With r2SCAN0, we obtain for HgZnCuBTe4 (I-4) an atomic volume of 26.0 Å³ per atom.

With PBEsol, we obtain for Ca4O3F2 (C2/m) a static dielectric constant ε_0 of 9.9.

Calculations on magnesium orthogermanate (Imma) (under uniaxial strain of +2% in the [001] direction) with LDA yield a computed minimum direct band gap of 3.130 eV. As measured, Mg2GeO4 (spinel, Fd-3m) has an optical gap of 5.1 eV (film, spectroscopic ellipsometry).

Calculations on Sn4Se3S3 (P2/m) with HSE12s yield a computed band-gap energy of 0.00 eV.